Crystal & Symmetry & System & Method & Remark & Result \\
\hline
MgPt2In & Fm-3m & - & SevenNet-0 (machine-learned potential) & - & volume per atom 17.2 Å^3/atom \\
PtZr2S3Se3 & P3m1 & - & rVV10 & without LO-TO splitting & highest phonon wavenumber at q = 0 (without LO–TO splitting) 310 cm⁻¹ \\
rhombohedral Cd$_2$Be$_5$Te$_7$ & R3m, #160 & - & HSE06 & - & calculated energy gap 2.07 eV \\
trigonal La$_2$AgIn$_3$ & P3m1, #156 & at a pressure of 3 GPa & PBEsol & - & lowest zone-center optical phonon frequency (negative if imaginary) 81.80 cm⁻¹ \\
CdIn2SiAs2P2 & Fmm2 & - & mBEEF & doubtful: it includes the strain energy of another functional's geometry & ΔH$_{mix}$ relative to CdIn$_2$SiAs$_4$ (I$\bar{4}$2m) and CdIn$_2$SiP$_4$ (I$\bar{4}$2m) 6.439 meV atom⁻¹ \\
TaW2Ti & Pm & - & PET-OMAD-S (machine-learned potential) & without LO-TO splitting & highest phonon wavenumber at q = 0 (without LO–TO splitting) 244 cm⁻¹ \\
tetragonal ordered CuS$_{0.5}$Te$_{0.5}$ & P$\bar{4}$m2, #115 & - & PBEsol & - & lowest zone-center optical phonon frequency (negative if imaginary) 71.25 cm⁻¹; basal-plane resistivity due to electron-phonon scattering at 300 K 20.31 μΩ-cm; phonon-induced electrical resistivity in the c direction at 300 K 39.81 μΩ-cm; electron-phonon interaction constant lambda 0.483; average distance an electron travels between collisions at 300 K 6.451 nm \\
tetragonal PbSiGe$_6$ & I$\bar{4}$, #82 & +3% equibiaxial strain in (001) & PET-OMAD-S (machine-learned potential) & - & volume per atom 25.0 Å^3/atom \\
AgZnInTe2Se & P1 & - & HISS & - & ΔH$_{mix}$ relative to AgZnInTe$_3$ (Cm) and AgZnInSe$_3$ (Cm) 7.845 meV atom⁻¹ \\
tetragonal Zr$_3$Pt$_4$P$_4$ & I$\bar{4}$2m, #121 & - & PBEsol & - & electron effective mass m* 0.22 m0 \\
triclinic Ag$_2$GaBSSe$_3$ & P1, #1 & +1% equibiaxial strain in (001) & r2SCAN & - & volume per atom 21.1 Å^3/atom \\
cubic KCdIrH$_6$ & F$\bar{4}$3m, #216 & - & N12 & - & relative permittivity ε$_r$ (electronic contribution, averaged over directions) 5.009; direction-averaged n(0) 2.238; n$_e$ − n$_o$ 0.000 \\
hexagonal Li$_2$Ba$_2$PAs & P$\bar{6}$m2, #187 & - & r2SCAN & - & κ$_l$,avg (300 K) 2.301 W/mK; κ$_L$ perpendicular to c at 300 K 2.434 W/mK; direction-averaged lattice contribution to the thermal conductivity at 300 K with every element isotopically pure 2.326 W/mK \\
monoclinic MgZnHfTiN$_4$ & P2/m, #10 & -1.2% equibiaxial strain in (001) & HSE06 & - & calculated lowest direct bandgap 1.836 eV \\
tetragonal ScTiNi$_4$Al$_2$ & P4/mmm, #123 & - & r2SCAN+rVV10 & - & volume per atom 12.9 Å^3/atom \\
monoclinic BiSb$_3$Se$_6$ & Cm, #8 & - & HSE06+D3(BJ) & - & calculated energy gap 0.39 eV \\
monoclinic InGa$_2$BAsP$_3$ & Cm, #8 & - & LDA & doubtful: the gap is so narrow that the bands may be inverted & electron effective mass m* 0.14 m0 \\
monoclinic ordered Ta$_5$Si$_{0.5}$Ge$_{0.5}$ & C2/m, #12 & - & HSE12s & doubtful & ΔH$_{mix}$ relative to Ta$_5$Ge (Cmmm) and Ta$_5$Si (Cmmm) 0.989 meV atom⁻¹ \\
hexagonal Ca$_5$Pd & P$\bar{6}$2m, #189 & - & optB88-vdW & - & volume per atom 32.1 Å^3/atom \\
trigonal RbHgInF$_6$ & P312, #149 & - & HSE06 & - & calculated energy gap 4.98 eV \\
rhombohedral Ga$_4$PAs$_2$Sb & R3m, #160 & - & PBEsol & - & C$_{44}$ 35.34 GPa; Hill-averaged Poisson ratio 0.256; empirically estimated Vickers hardness 5.787 GPa; longitudinal acoustic velocity (polycrystalline average) 4.762 km/s; isotropic aggregate V$_S$ 2.727 km/s; elastic Debye temperature θ$_D$ 315.3 K \\
orthorhombic Cs$_2$Pd$_3$Se$_4$ & Fmmm, #69 & - & HSE06 & - & calculated energy gap 1.83 eV \\
CsKNaH2F & I4mm & - & HSE06 & - & calculated energy gap 3.03 eV \\
monoclinic Ti$_2$RuSi$_2$ & C2/m, #12 & - & HISS & - & DOS within ~0.4 eV of E$_F$ 0.483 states/eV per atom \\